Calculated properties

Au$_4$Pt (Cmmm, no. 65) was studied in DFT (r2SCAN), where its abs. cross section per particle volume (small sphere in water, 400–700 nm) equals 22 μm²/μm³ and its abs. cross section per particle volume (small sphere in water, 700–1350 nm) equals 4.8 μm²/μm³.
Within DFT (r2SCAN), In$_3$RhTi$_4$ (P4/mmm, no. 123) is found to have a ⟨V$_{Bader}$⟩(Ti) of 12.8 Å³, a ⟨V$_{Bader}$⟩(Rh) of 20.9 Å³ and a ⟨V$_{Bader}$⟩(In) of 24.0 Å³.